Computed values

InGaZnO4 (IGZO) (P2/m), (V_In–W_In) defect complex, Ga and Zn ordered in rows, charge -1, spin 1/2, on the In site with 6 O at a mean 2.19 Å and the In site with 6 O at a mean 2.19 Å, about C1 symmetry, nucleus: O with 1 W at 2.03 Å, 1 Zn at 2.03 Å and 2 In at 2.21 to 2.22 Å, 2.03 Å from the atom with the most spin by HSE06 (remark: sensitive to the k-mesh) => ¹⁷O hyperfine coupling (Axx + Ayy + Azz)/3 -5.09 MHz, axial component of the ¹⁷O hyperfine tensor, (A∥ − A_iso)/2 -4.24 MHz, ¹⁷O NQCC 1.00 MHz, ηQ 0.78, spin density integrated over the atom's Voronoi cell 0.041 electrons, p-projected spin magnetization within the atom's PAW sphere 0.007 electrons
2H-aluminum nitride, (Sc_Al–Be_Al) defect complex, charge 0, spin 1/2, about C1 symmetry, nucleus: Be with 3 N at 1.68 to 1.74 Å, part of the defect, 2.6 Å from the atom with the most spin by r2SCAN on HSE06 geometries => A_iso(⁹Be) 1.29 MHz, ⁹Be anisotropic hyperfine parameter b (A∥ = a + 2b) -0.48 MHz, e²qQ/h (⁹Be) 1.96 MHz, spin density integrated over the atom's Voronoi cell 0.003 electrons
rock-salt ZnO supercell with 4 of its 16 Zn atoms replaced by Be, one quasi-random cell, stress-free, space group P1, pseudocubic axes a ≤ b ≤ c, single domain at 0 K and fixed strain by PBEsol (remark: not checked against measurements; the rock-salt cell is probably only metastable; the rock-salt cell is far from its ideal form; functionals give different forms of the rock-salt cell) => εr along c between E = −1 and +1 MV/cm 19.7, electric polarisation induced by a 1 MV/cm field in the less polarisable sense of the c axis 1.66 μC/cm², dielectric energy density at 1 MV/cm along the stiffer of the ±c directions 0.82 J/cm³, change in c-axis polarization on applying 1 MV/cm along c with the softer polarity 1.66 μC/cm², electrostatic energy density stored under a field of 1 MV/cm applied in the softer sense of the c axis 0.83 J/cm³
single Co interstitial in silicon-rich amorphous SiN:H with 13% H content, Fermi level at mid-gap by HSE06 on r2SCAN geometries (remark: not checked against measurements; the glass is a bond-switching model; no lower charge was tried; this method may prefer other sites) => lowest-energy charge state -1 e
amorphous SiO2 between Ru(0001) electrodes with 1.1 more O per nm², O atom (bonded to 1 Si at 1.61 Å and 1 Ru at 2.04 Å with an angle of 146°; 2.1 Å from the defect's centre; 2.0 Å into the amorphous SiO2 from the electrode's outer plane) at an O vacancy (3.8 Å into the amorphous SiO2 from the electrode's outer plane) in a stack by r2SCAN ΔSCF (remark: atoms' shifts narrowly missed their lab check; one small model of the interface; the oxide's binding energies are probably too high) => O 1s core-electron binding energy (CEBE) from the Fermi level, with one-line calibration to experiment 529.79 eV
thermal-mode ALD Co on Co(0001) (precursor: Co2(CO)8, co-reactant: N2O), doses: 10 Pa for 2 s then 100 Pa for 10 s, with 5 s purges by a mean-field microkinetic model on optB88-vdW//rev-vdW-DF2 (worse than guessing on published processes) (remark: this model missed its lab check; the model has no sink for the precursor's carbon, so any that stays limits growth; unlimited, CVD-like growth from an endless supply of gas) => net Co loading per cycle at T = 100 °C 93 atoms/nm², net Co loading per cycle at T = 200 °C 46000 atoms/nm²
H-terminated Ge(100)-(2×1) (one H per dimer atom), etch step (*Ge)2(*GeH)Ge• + C2F6(g) → (*Ge)2(*GeH)GeF + CF3(CF2)(g) (the dangling bond taking F from C2F6), 1.28 nm² cell by r2SCAN+rVV10 (remark: its k-points omit Γ, so the gap may be too wide) => slab valence band maximum (VBM) including surface states, relative to vacuum, before reaction -4.93 eV, lowest unoccupied level of the slab relative to the vacuum level before reaction -4.18 eV, top of the slab's occupied states relative to vacuum at the end of the step, with any evolved gas removed -5.22 eV
fluorinated m-HfO2(-111) at a coverage of 18.3 F atoms nm⁻², O atom (bonded to C, and to Hf of the surface) of intact adsorbed CoCp(CO)2, coverage 0.76 per nm² by HSE06 ΔSCF on r2SCAN+rVV10 geometries (remark: not checked against measurements; the surface is metastable, as it has a lower form; a bond of the surface opens) => core-level O 1s binding-energy shift (relative to O bonded to C in gaseous CoCp(CO)2) 0.51 eV
α-Ga2O3 (R-3c) with 1.56 % of the Ga atoms substituted by Mo, i.e. 6.5×10²⁰ Mo per cm³, periodic array of neutral dopants, at the undoped r2SCAN lattice, no spin-orbit coupling by TASK on r2SCAN geometries (remark: not checked against measurements) => theoretical mean energy of the majority-spin Mo d level in the gap above the valence band edge 2.94 eV, theoretical bottom edge of the Mo d level (majority spin) in the gap relative to the VBM 2.91 eV, theoretical upper band edge of the in-gap Mo d level (majority spin) above the VB edge 3.01 eV, occupancy of the majority-spin in-gap Mo d level 100 %, Mo character of the majority spin in-gap Mo d level 79 %
*Ni(CH3)Cl + *H → *NiCl + *CH4 on Ni(111) by r2SCAN+rVV10//rev-vdW-DF2 (remark: this method puts whole depositions too far uphill) => reaction energy E_rxn, non-interacting separate adsorbates 0.30 eV
C (Fd-3m), Be on C's site next to Mg on C's site, charge -1, spin 1/2, about Cs symmetry, nucleus: C with 3 C at 1.49 to 1.51 Å and 1 Mg at 1.94 Å, 2.83 Å from the atom with the most spin, mean of 2 alike by HSE06 => ¹³C hyperfine tensor eigenvalue with the smallest absolute value 19.1 MHz, ¹³C hyperfine tensor eigenvalue with the second-largest absolute value 19.5 MHz, largest-magnitude principal value of the ¹³C hyperfine tensor 55.4 MHz, core polarisation term of the ¹³C isotropic HFCC -13.2 MHz
Zn replacing Al near the interface of an amorphous Al2O3 layer on amorphous InGaZn4O7, 0.9 Å into the amorphous Al2O3 from interface 2, at a site bonded to 5 O by HSE06 (remark: one site in one model; involves a charge at which the stack's own anions bond to each other; not converged with the cell's size; this method missed its lab check) => disproportionation energy U_eff for 2 D^q → D^(q+1) + D^(q−1), q = 0 0.20 eV
α-alumina (R-3c), (Ca_Al–C_Al) defect complex, charge +1, spin 1/2, about C1 symmetry, nucleus: O with 3 Al at 1.78 to 1.94 Å, 2.2 Å from the atom with the most spin by HSE06 (remark: a lower, rearranged state exists) => p-projected spin magnetization within the atom's PAW sphere 0.212 electrons
O interstitial defect in the vicinity of the orthorhombic HfO2(100)/a-SiO2 interface, 0.1 Å into the orthorhombic HfO2 from interface 1, bonded to 4 Hf at charge +1, bonded to 3 Hf at charge -2 by HISS (remark: one site in one model; a metastable level in HSE06; its depth differs with its charge; the same calculation in HSE06 missed its lab check) => thermodynamic transition level (-1/-2) with respect to the valence band maximum of orthorhombic HfO2 2.39 eV
hexagonal gallium nitride, (V_Ga–Zn_Ga) defect complex, net spin 1 μB at charge +1 and 0 μB at charge 0 by HISS (remark: the same atoms are lower as another defect; such values missed their lab check) => PL band width W(0 K) for electron capture by the +1 state 0.45 eV, emission FWHM at 0 K for hole capture in charge state 0 0.43 eV
a single P adatom on Mg(0001) by transition-state theory on RPBE with r2SCAN+rVV10's prefactor (remark: the same calculation in r2SCAN+rVV10 missed its lab check on barriers) => k_hop per path along the easiest direction (T = 25 °C) 5.9e+09 s⁻¹, k_hop per path along the easiest direction (T = 100 °C) 2.3e+10 s⁻¹, k_hop per path along the easiest direction (T = 250 °C) 1.1e+11 s⁻¹, k_hop per path along the easiest direction (T = 400 °C) 2.6e+11 s⁻¹